tetragonal Ca2CdN2 (I4/mmm, No. 139)
functional: r²SCAN
net spin moment: 0.00 μ_B/atom

orthorhombic GaTi6N4 (Cmcm, No. 63)
functional: r²SCAN
net spin moment: 0.00 μ_B/atom

triclinic Ga3Re(NO2)4(NO3)16 (P1, No. 1)
functional: r²SCAN+rVV10
remark: the magnetic order is undecided
net spin moment: 0.02 μ_B/atom

triclinic Cs8Sm7Ge8SbSe32 (P1, No. 1)
functional: HSEsol
remark: 4f moments left out
net spin moment: 0.00 μ_B/atom

rhombohedral Co3Ga2Al2 (R-3m, No. 166)
functional: r²SCAN
net spin moment: 0.00 μ_B/atom

tetragonal KAuO (I4/mmm, No. 139)
functional: r²SCAN
net spin moment: 0.00 μ_B/atom

Ag8In7WTe8Se8 (C2)
functional: r²SCAN+rVV10
net spin moment: 0.00 μ_B/atom

rhombohedral Ti2Nb2C3 (R-3m, No. 166)
functional: r²SCAN
net spin moment: 0.00 μ_B/atom

monoclinic SrHf15Si16 (Cm, No. 8)
functional: r²SCAN
net spin moment: 0.00 μ_B/atom

monoclinic Nd2NiRu (P2_1/m, No. 11)
functional: r²SCAN
remark: 4f moments left out
net spin moment: 0.00 μ_B/atom

monoclinic BiAuW2O8 (C2/m, No. 12)
functional: r²SCAN+rVV10
net spin moment: 0.00 μ_B/atom

orthorhombic strontium tetraborate (Pmn2_1, No. 31)
functional: r²SCAN
net spin moment: 0.00 μ_B/atom

Ca2Ti3O8 (C2/m)
functional: r²SCAN+rVV10
net spin moment: 0.00 μ_B/atom

orthorhombic TiGe (Pnma, No. 62)
functional: r²SCAN+rVV10
net spin moment: 0.00 μ_B/atom

monoclinic potassium diuranate (P2_1/c, No. 14)
functional: HSE06
net spin moment: 0.00 μ_B/atom

monoclinic HoLu7Ta8O32 (C2, No. 5)
functional: r²SCANh
remark: 4f moments left out
net spin moment: 0.00 μ_B/atom

La27Ir17Ga (P1)
functional: r²SCAN
remark: the magnetic order is undecided
net spin moment: 0.04 μ_B/atom

triclinic Y15Ag16ScSe32 (P1, No. 1)
functional: HSE06
net spin moment: 0.00 μ_B/atom

hexagonal La5Au3 (P6_3/mcm, No. 193)
functional: r²SCAN
net spin moment: 0.00 μ_B/atom

monoclinic Ba16Cu31InO32 (C2/m, No. 12)
functional: HSE06
net spin moment: 0.00 μ_B/atom

ThPt2 (I4/mmm)
functional: r²SCAN+rVV10
net spin moment: 0.00 μ_B/atom

tetragonal Nd2ZnSb4 (P-4m2, No. 115)
functional: r²SCAN+rVV10
remark: 4f moments left out
net spin moment: 0.00 μ_B/atom

tetragonal diiron boride (I4/mcm, No. 140)
functional: PBEsol
net spin moment: 1.08 μ_B/atom
experiment: saturation moment per atom = 1.28 μB (Al2Cu type, bulk magnetic measurements)

orthorhombic La3Zn9Al2 (Immm, No. 71)
functional: r²SCAN+rVV10
net spin moment: 0.00 μ_B/atom